With r²SCAN, we obtain for Sc₂Pd₃Sn (space group P-3m1) a mean Bader basin volume (Sc) of 10.6 Å³, a mean Bader basin volume (Pd) of 21.6 Å³ and a mean Bader basin volume (Sn) of 19.9 Å³.
Calculations on Sc₂Fe₉Ga₈ (space group R-3m) with r²SCAN yield an electrons per atom (filled shells, Ga 4p) of 2.4 and a band centre from the Fermi level (filled shells, Ga 4p) of -3.36 eV.
Calculations on CoMnP2O7 (space group P1) with r2SCAN+U shifted to the HSE06 gap yield a refractive index at long wavelengths of 1.70, an electronic permittivity of 2.89, a refractive index at 589 nm of 1.72, a birefringence at long wavelengths of 0.025, a birefringence at 589 nm of 0.027 and a Abbe number of 66.
Calculations on Y2CoPtO6 (space group P21/c) with r2SCAN+U yield a bulk modulus of 186 GPa.
With r²SCAN, we obtain for Mn₂AlCr₃Se₈ (space group R-3m) a hole mass (in the ab plane) of 1.3 m_e and a hole mass (along c) of 1.0 m_e.
Calculations on RaYAgS₃ (space group C2/m) with r2SCAN+rVV10 yield a volume of 25 Å³ per atom.
Calculations on LaYCu₄Sn₄ (space group P4mm) with r²SCAN yield an electrons per atom (filled shells, La 5d) of 2.3, a band centre from the Fermi level (filled shells, La 5d) of -2.35 eV, an electrons per atom (filled shells, La 4f) of 0.2, a band centre from the Fermi level (filled shells, La 4f) of -1.58 eV, an electrons per atom (filled shells, Y 4d) of 2.1 and a band centre from the Fermi level (filled shells, Y 4d) of -2.23 eV.
With r²SCAN, we obtain for CaNi2Al (space group P63/mmc) a width of hyperbolic range of 0.16 eV and a mean interband ε2 from 800 to 2500 nm of 12.
With r²SCAN, we obtain for YTi₂Ga₄ (space group I4/mmm) a field gradient Vzz (Y) of 7.71 ×10²¹ V/m², a field gradient's asymmetry (Y) of 0.00, a field gradient Vzz (Ti) of -2.40 ×10²¹ V/m², a field gradient's asymmetry (Ti) of 0.00, a quadrupole coupling size (Ti) of 14.3 MHz and a highest NQR line (Ti) of 3.07 MHz.
With r2SCAN+U, we obtain for Mn3TiO8 (space group P63mc) a magnetisation of 0.84 T.
Calculations on C₂₅H₃₀Ag₂B₂F₈N₁₀O₂ (space group P1) with r2SCAN+rVV10 yield a mean Bader charge (F) of -0.87 e.
Calculations on Zr5Ru4Au (space group P4/mmm) with r²SCAN yield a colour CIELAB (L*) of 76, a colour CIELAB (a*) of 1, a colour CIELAB (b*) of 4 and a colour CIELAB (C*) of 4.
Calculations on BaAc₂NpN₅ (space group Immm) with r²SCAN yield a nearest neighbours (Np–N) of 2.12 Å, a nearest neighbours (Ac–N) of 2.59 Å and a nearest neighbours (Ba–N) of 3.18 Å.
Calculations on ErNiO3 (space group P21/c) with r2SCAN+U yield an elastic constant (C46) of 0.7 GPa.
Calculations on Sr₂CoO₄ (space group Cmce) with r2SCAN+U yield a magnetisation of 0.38 T.
Calculations on HfMoN₂ (space group Pnma) with r²SCAN yield a mean Bader basin volume (Hf) of 10.4 Å³, a mean Bader basin volume (Mo) of 12.2 Å³ and a mean Bader basin volume (N) of 10.4 Å³.
Calculations on Rb2HgAuI6 (space group C2/m) with r2SCAN+rVV10 yield a mean Bader basin volume (Rb) of 30.3 Å³, a mean Bader basin volume (Hg) of 26.4 Å³, a mean Bader basin volume (Au) of 23.9 Å³ and a mean Bader basin volume (I) of 48.2 Å³.
Calculations on the Mössbauer hyperfine parameters of 237Np in Tl₃U₂NpS₆ (space group C2/m) with r2SCAN+rVV10 yield an isomer shift against NpAl2 (Np) of 22 mm/s.
With r²SCAN, we obtain for La₂Cu₄GaGe₃ (space group P-4m2) a mean Bader basin volume (La) of 21.4 Å³, a mean Bader basin volume (Cu) of 15.1 Å³, a mean Bader basin volume (Ga) of 17.2 Å³ and a mean Bader basin volume (Ge) of 20.0 Å³.
Calculations on KCrMo₂O₈ (space group P-3m1) with HSE yield a theoretical band gap of 4.2 eV.
Calculations on BaPtCuGa (space group R3m) with r²SCAN yield an electrons per atom (filled shells, Ga 4s) of 1.4, a band centre from the Fermi level (filled shells, Ga 4s) of -6.93 eV, an electrons per atom (filled shells, Ga 4p) of 2.7 and a band centre from the Fermi level (filled shells, Ga 4p) of -3.06 eV.
Calculations on Ba₈PtGa₂ (space group C2/m) with r2SCAN+rVV10 yield a plasma frequency of 1.37 eV, a rms Fermi velocity of 2.41 ×10⁵ m/s, a resistivity times mean free path of 69.2 ×10⁻¹⁶ Ω m², a lowest plasma frequency of 0.83 eV, a highest plasma frequency of 1.92 eV and a resistivity times mean free path along best axis of 39.7 ×10⁻¹⁶ Ω m².
Calculations on C8H8Cd2N16 (space group P21/c) with r2SCAN+rVV10 yield a mean Bader charge (Cd) of 1.31 e, a mean Bader charge (C) of 1.30 e, a mean Bader charge (N) of -0.95 e and a mean Bader charge (H) of 0.28 e.
Calculations on La₆IrCl₁₁ (space group C2/m) with r2SCAN+rVV10 yield an electrons per atom (filled shells, Cl 3p) of 5.4 and a band centre from the valence band top (filled shells, Cl 3p) of -5.48 eV.
Calculations on LaNi₂Al₁₀ (space group Cmcm) with r²SCAN yield a wavelength (dip in reflectance) of 410 nm and a reflectance (dip in reflectance) of 62 %.
Calculations on YMgCo₂Ni₂ (space group Imm2) with r²SCAN yield an elastic constant (C11) of 217 GPa, an elastic constant (C12) of 59.4 GPa, an elastic constant (C13) of 116 GPa, an elastic constant (C22) of 195 GPa, an elastic constant (C23) of 88.5 GPa and an elastic constant (C33) of 159 GPa.
With r²SCAN, we obtain for Co₅Ni (space group Cm) a net moment of 1.6 μB per atom.
With r²SCAN, we obtain for Tb2Mg3Ni2 (space group Cmmm) a bulk modulus of 55 GPa.
Calculations on PbMg₃Cl₈ (space group R-3m) with r2SCAN shifted to the HSE06 gap with spin–orbit coupling yield a refractive index at long wavelengths of 1.82, an electronic permittivity of 3.32, a refractive index at 589 nm of 1.86, a birefringence at long wavelengths of 0.072, a birefringence at 589 nm of 0.080 and a Abbe number of 28.
With r²SCAN, we obtain for Pd₅Au₄Al₄ (space group I4/m) a field gradient Vzz (Al) of 1.40 ×10²¹ V/m², a field gradient's asymmetry (Al) of 0.07, a quadrupole coupling size (Al) of 4.97 MHz and a highest NQR line (Al) of 1.49 MHz.
Calculations on Pd₆Cu₂Al (space group Fmmm) with r²SCAN yield an electrons per atom (filled shells, Pd 4d) of 9.4, a band centre from the Fermi level (filled shells, Pd 4d) of -2.63 eV, an electrons per atom (filled shells, Cu 3d) of 9.7, a band centre from the Fermi level (filled shells, Cu 3d) of -2.20 eV, an electrons per atom (filled shells, Al 3p) of 2.0 and a band centre from the Fermi level (filled shells, Al 3p) of -4.08 eV.
Calculations on CaNi₂O₄ (space group P2/c) with HSE yield a theoretical band gap of 2.2 eV.